According to HSE06, the (110) surface of TaMnCo2 in Fm-3m (4.2 Å film) (remark: doubtful: it includes the strain energy of another functional's geometry) has a surface energy of 2.63 J/m².

According to LDA, the (110) face of cubic LaAuSn in #216 (d_slab = 12.2 Å) (remark: doubtful: it includes the strain energy of another functional's geometry) has a surface energy of 1.26 J/m².

According to r²SCAN+SOC, the (110) face of half-Heusler HfRuSb (d_slab = 17.7 Å) has a surface energy of 1.54 J/m².

At the HISS level, the (10-11) face of trigonal Ba2Sr7 in #164 (d_slab = 10.5 Å) (remark: doubtful: it includes the strain energy of another functional's geometry) shows a surface energy of 0.34 J/m².

At the r²SCAN+SOC level, the (101) face of tetragonal Hf4CuGa in #124 (d_slab = 4.0 Å) (remark: doubtful: it includes the strain energy of another functional's geometry) shows a surface energy of 1.95 J/m².

At the Stillinger-Weber (force field) level, the (10-10) face of trigonal Cd6S2Se3Te in #157 (d_slab = 19.3 Å) shows a surface energy of 0.81 J/m².

At the PET-MAD-S 1.6 (machine-learned potential) level, the (11-20) face of trigonal CsHgBiF6 in #149 (d_slab = 6.2 Å) shows a surface energy of 0.18 J/m².

At the r²SCAN level, the (010) surface of Sc6GeS5 in C2/m (16.5 Å film) shows a surface energy of 1.11 J/m².